formula	symmetry	case	functional	remark	energy per atom referenced to the P-3m1-ordered phase with 20% unlike pairs [meV/atom]
trigonal W₂SSe₃	No. 164	ordered, space group P-3m1, 5% unlike pairs	LDA (VWN)	doubtful: it includes the strain energy of another functional's geometry	0.179
trigonal W₂S₃Se	No. 164	ordered, space group P-3m1, 5% unlike pairs	r2SCAN+D3(BJ)	-	0.120